Computed values

stannite-type CuZn2InS4, (0 0 1)-oriented surface, terminated by a half-occupied layer of Zn, with 2 S beneath by r2SCAN => tensile surface stress τ averaged over in-plane directions -0.3 N/m
CuIn0.625Al0.375Se2 (I-42d), disordered solid solution by r2SCAN => mixing enthalpy ΔH_mix 5.9 meV per atom, interaction parameter Ω 0.101 eV per shared site, crystal density 5.38 g/cm³, departure of the cell volume from Vegard's law (positive if larger) 0.0 %